Calculated properties

Crystal  Space group  System  Theory  Result
TlSe-type KInS$_2$  -  (100) face, 15.4 Å thick layer  HSE06  mean distance to the nearest neighbour 2.691 Å; distance between the film's outermost nuclei 14.40 Å; shortest distance between two atoms 2.476 Å
MgPtPd$_4$  No. 65  (010) face, 17.4 Å thick layer  r2SCAN+SOC  work function 4.9 eV